crystal	symmetry	system	functional	work function [eV]
ScGeTe	P4/nmm, no. 129	(001) surface	r²SCAN	5.54
Sc4GeS2	Cmcm, no. 63	(023) surface	r²SCAN	3.13
NiAs-type PtSn	P63/mmc	(21-30) surface	PBEsol	4.62
CsCl-type LuPd	Pm-3m, no. 221	(110) surface	r2SCAN+rVV10	3.56
CaNi2As2	I4/mmm, no. 139	(103) surface, without spin polarization	r²SCAN	4.02
Ni2Pt3	I4/mmm	(105) surface	r²SCAN	5.12
La6Rh5	Amm2, no. 38	(100) surface	r²SCAN	2.71
Li2CuAl	Pmmm, no. 47	(101) surface	PBEsol	3.14
KCu4Se3	P4/mmm, no. 123	(101) surface	r²SCAN	3.95
Mg5Rh4Hg2	I4/mmm, no. 139	(001) surface	r²SCAN	4.37
Pt3Pb3Bi4	P4/m, no. 83	(113) surface	r²SCAN	4.05
Nb5CoGa2	I4/mcm, no. 140	(111) surface	r²SCAN	4.21